Simulation summary

With one-shot HSE06 on r²SCAN+rVV10 orbitals and geometries, we obtain for an unsupported MgO(110) film (NaCl structure, Fm-3m, 3 cation layers) (zero adsorbate coverage) (remark: this method missed its lab check; the k-mesh can miss a band edge) an ionisation energy (from the bulk band edge, mean of both faces) of 5.70 eV.
Calculations on a vacuum-separated HfO$_{2}$ (010) slab containing 3 cation planes and constructed from the non-centrosymmetric orthorhombic structure (space group Pca2_1) (polar axis along c, clean surfaces) with one-shot HSE06 on r²SCAN+rVV10 orbitals and geometries (remark: not checked against measurements; it may have no barrier to the lower form; only metastable; the k-mesh can miss a band edge) yield an ionisation energy (face with the higher vacuum level) of 8.17 eV, an ionisation energy (face with the lower vacuum level) of 7.95 eV, an electron affinity (face with the higher vacuum level) of 3.34 eV, an electron affinity (face with the lower vacuum level) of 3.12 eV and a calculated band gap (counting any surface states) of 4.8 eV.